Simulation summary

cubic scandia [Ia3̄, cubic] | r²SCAN | crystallographic density Dx 3.85 g/cc | signed distance to the hull of all other phases (positive above) -898 meV/atom | cohesive energy 7.17 eV/atom; vs observed: density = 3.89 g/cm³ (D5_3), cohesive energy = 7.07 eV per atom (heats of formation)
B1 C1 La2 [C2/m, monoclinic] | r²SCAN | K0 39 GPa
MgRhSb [Pnma] | r2SCAN+rVV10 | E_form -0.50 eV/atom
BaIrTe₃ (barium iridium telluride) [Pnma, orthorhombic] | r²SCAN | crystallographic density Dx 7.71 g/cc | signed distance to the hull of all other phases (positive above) 144 meV/atom | cohesive energy 4.11 eV/atom | DOS at the Fermi level 0.59 per eV per atom
Ho1 P1 Se4 [P1̄, triclinic] | r2SCAN+rVV10 | rigidity modulus 12 GPa | Young modulus 30 GPa
ZnBe₃Te₄ (zinc beryllium telluride) [P6₃mc, hexagonal], (213̄0) surface | r²SCAN | specific surface energy 0.36 J m⁻²
Y₃MnAl₄O₁₂ (yttrium manganese aluminum oxide) [Ibca, orthorhombic] | r2SCAN+U | volume per atom 11.1 Å³ per atom
VMo2N5 [Cmcm] | r2SCAN+rVV10 | E_form -0.45 eV/atom